| Formula | Symmetry | Case | Theory | Remark | Result |
|---|---|---|---|---|---|
| otherwise H-covered Si(001)-2×1 | - | reaction SiH2CH3* + H* → SiH2* + CH4(g) (elimination from an adsorbed fragment; the group's CH3 leaves with the other site's H) at the two atoms of one dimer (Si-SiH2CH3 and Si-H), 2.36 nm² cell | r2SCAN+rVV10 | - | transition-state interatomic distance of the C–H bond made in the reaction 1.21 Å; R(Si-C) in the transition-state geometry, bond broken 2.17 Å; R(Si-H) in the transition-state geometry, bond broken 2.18 Å; lower bound on the TS imaginary frequency 313 cm⁻¹ |
| CH3/Ir(211) | - | A = 1.09 nm² | optB88-vdW//rev-vdW-DF2 | the surface itself rearranges; at best metastable in rev-vdW-DF2; a forced packing, past saturation | integral adsorption energy per adsorbate at 13.7 nm⁻² (negative if bound) -1.42 eV |
| Rh (fcc) sigma-9 (114)[1-10] symmetric tilt boundary containing Cl | - | 1 solute atom per 1.23 nm² | DFT-r2SCAN | not checked against measurements; the host has moments that may be an artifact; the fracture surfaces are metastable | E(solute at its most stable site on either fracture surface) − E(solute on a substitutional site in bulk Rh) -5.35 eV |
| SiI* + * → I* + Si* on Cu(111), with * a surface site | - | - | optB88-vdW//rev-vdW-DF2 | not checked against measurements | energy of reaction with all species adsorbed separately -0.27 eV |
| third intermediate in the aqueous cleavage of the Si-O bond of SiF3-OSi(OSiH3)3 (a cluster model of SiO2) by HF2⁻ | - | 3 further explicit waters, etchant at 1 mol/L, associative path; at this point: adduct | ωB97M-V/SMD//B3LYP-D4 | - | Wiberg bond index of the Si–O bond to the leaving group 0.37; IAO net charge q(Si) of the central atom 2.01 e; IAO partial charge of the leaving oxygen atom -0.85 e |
| a free-standing (011) film of 8 cation layers cut from monoclinic (P21/c) HfO2 | - | in-plane lattice relaxed, with areas as cut, bare | one-shot HSE06 on r2SCAN+rVV10 orbitals and geometries | not checked against measurements; the k-mesh can miss a band edge | electron affinity (EA) based on the bulk conduction band edge, averaged over the top and bottom surfaces 1.42 eV |
| clean Ge(001)-2x1 | - | reaction C2H2(g) → C2H2* (addition to dangling bonds; one C atom bonds to each site) at neighbouring atoms of two dimers in one row (bare Ge and bare Ge), surface supercell of 2.56 nm² | r2SCAN+rVV10 | - | TS bond distance C-Ge, shorter of the two bonds formed in the reaction 2.16 Å; TS bond distance C-Ge, longer of the two bonds formed in the reaction 2.51 Å; lower bound on the TS imaginary frequency 242 cm⁻¹ |
| HfO2/SiO2 on Si0.75Ge0.25(001) strained to Si | - | Si atom (bonded to 2 O at 1.63 to 1.64 Å, 1 Si at 2.36 Å and 1 Ge at 2.45 Å; 4.6 Å from the defect's centre; 0.2 Å into the Si0.75Ge0.25 from the Si0.75Ge0.25/SiO2 interface at the channel's upper face) at interstitial H (charge +1; 0.9 Å into the Si0.75Ge0.25 from the Si0.75Ge0.25/SiO2 interface at the channel's upper face) in a stack | PBEsol ΔSCF on HSE06 geometries | atoms' shifts narrowly missed their lab check; one small model of the interface; the alloy is an ordered stand-in; the frozen core made Si's shifts 12% too large in test molecules | change in the same atom's Si 2p binding energy on introducing the defect 0.19 eV; ΔE_B^initial(Si 2p) vs. the same atom without the defect 0.23 eV; Si 2p chemical shift due to final-state effects, relative to the same atom in the defect-free system -0.04 eV |
| Ta | Im-3m | Be substituting for Ta at the unstable stacking fault for 1/2[1-11] slip on (110) | RPBE on r2SCAN geometries | not checked against measurements | segregation energy at the site closest to the fault plane (negative = bound) -0.230 eV |
| two-step (AB) thermal ALD of Ru on single-crystal Ru(0001), A = RuCl4, B = CH3CH2OH | - | doses: 10 Pa for 2 s then 100 Pa for 10 s, with 5 s purges | a mean-field microkinetic model on rev-vdW-DF2 (worse than guessing on published processes) | this model missed its lab check; by-products leave only because the model's crowding weakens their binding; unlimited, CVD-like growth from an endless supply of gas; the outcome rests on a by-product's vapour pressure, which is very unsure | net Ru deposition per ALD cycle at 400 °C 37 atoms/nm² |
| LiPt2 | Fd-3m | r2SCAN structure | LAK | - | specific Sharvin conductance, (001) plane 0.598 ×10¹⁵ S/m²; specific Sharvin conductance, (110) plane 0.596 ×10¹⁵ S/m²; specific Sharvin conductance, (111) plane 0.549 ×10¹⁵ S/m² |
| water molecule taken up intact or as two OH groups by a loosely packed amorphous InGaZnO4 network of density 4.75 g/cm³ | - | Fermi level at the conduction band minimum, against water vapour | HISS | a learned potential made the glass; not checked against measurements, and a related check on crystals missed; without dispersion | standard deviation over sites beside voids of the formation energy (charge 0, as two hydroxyls) 0.49 eV; standard deviation over sites beside voids of the formation energy (charge 0, as a whole molecule) 0.23 eV |